{"compound": "thermal ALD Cu on Cu(111), pulse sequence [CuI]3 → Si2H6", "system": "doses: 10 Pa for 2 s then 100 Pa for 10 s, with 5 s purges", "method": "a mean-field microkinetic model on optB88-vdW//rev-vdW-DF2 (worse than guessing on published processes)", "remark": "this model missed its lab check; growth may be false or begin too cold, as the functionals may put it too far downhill; self-limited growth", "net growth per cycle (GPC) of Cu at 300 °C [atoms/nm²]": 8.5}